First-principles data

formula & system & theory & remark & ΔE$_{elec}$ of reaction [eV] & reaction free energy ΔG(T = 200 °C, p$_i$ = 1 bar for each gas) [eV] & reaction free energy ΔG(T = 300 °C, p$_i$ = 1 bar for each gas) [eV] & reaction free energy ΔG(T = 400 °C, p$_i$ = 1 bar for each gas) [eV] \\
\hline
the reaction 1/2 [IrCl3]2(g) + 3/14 Si3H8(g) → Ir(s) + 9/14 SiHCl3(g) + 15/14 HCl(g) & - & r2SCAN+rVV10//rev-vdW-DF2 & this method missed its lab check, putting depositions too far uphill & -3.69 & -4.26 & -4.37 & -4.49 \\
the reaction Ni(iPr-dad)2(g) + 2 SiH2Cl2(g) → NiSi(s) + SiCl2(g) + 2 CH3CN(g) + 5 C2H2(g) + 2 HCN(g) + 8 H2(g) + 2 HCl(g) & iPr-dad: 1,4-diisopropyl-1,4-diazabutadiene & rev-vdW-DF2 & this method missed its lab check, putting depositions too far uphill & 21.77 & 7.29 & 4.78 & 2.25 \\
reaction Ti(CH3)Cl3(g) + 7/2 SiH3N(CH3)2(g) → TiSi2(s) + 7/2 CH3NCH2(g) + 3/2 SiCl2(g) + 13/2 H2(g) + CH4(g) & - & rev-vdW-DF2 & this method missed its lab check, putting depositions too far uphill & 5.75 & 0.29 & -0.69 & -1.67 \\
reaction NbH3Cp2(g) + 2 SiHCl3(g) + 11/6 H2(g) → NbSi2(s) + CpH(g) + 5/3 CH3CCH(g) + 6 HCl(g) & - & optB88-vdW//rev-vdW-DF2 & this method missed its lab check, putting depositions too far uphill & 6.53 & 3.61 & 3.00 & 2.39 \\